{"formula": "Ga₂AlAs₃", "sg": "P3m1, no. 156", "case": "neutral Al monovacancy (V_{Al}), 54-atom cell, from the pure elements", "xc": "LDA", "remark": "doubtful: it includes the strain energy of another functional's geometry", "defect formation energy [eV]": 4.2}
{"formula": "GaAl₂N₃", "sg": "Cmc2₁, no. 36", "case": "neutral N monovacancy (V_{N}) (next to 4 Al), 24-atom cell, from the pure elements", "xc": "PBE", "defect formation energy [eV]": 5.6}
{"formula": "Zr₂TiN₃", "sg": "P2/m, no. 10", "case": "neutral Ti monovacancy (V_{Ti}), 24-atom cell, from the pure elements", "xc": "PBEsol", "defect formation energy [eV]": 3.2}
{"formula": "Sc3AlO6", "sg": "R3", "case": "neutral F interstitial, 40-atom cell, from the pure elements", "xc": "r2SCAN+D3(BJ)", "remark": "doubtful: it includes the strain energy of another functional's geometry", "defect formation energy [eV]": 0.7}